DFT results

PBEsol gives cubic Ag$_{4}$SO (space group P$\bar{4}$3m, cubic) an Ag$_{2}$O–Ag$_{2}$S mixing energy (Pn$\bar{3}$m endmembers as reference) of -15.97 meV atom⁻¹.
PBE gives cubic Ag$_{8}$SO$_{3}$ (space group F$\bar{4}$3m, cubic) (remark: doubtful: the cell and its end members may not have kept one structure) an Ag$_{2}$O–Ag$_{2}$S mixing energy (Pn$\bar{3}$m endmembers as reference) of 23.61 meV atom⁻¹.